Calculated properties

[r²SCAN] Li2SrNiH8 (P-3m1): shortest Ni–H distance = 1.48 Å, shortest Li–H distance = 1.85 Å, shortest Sr–H distance = 2.62 Å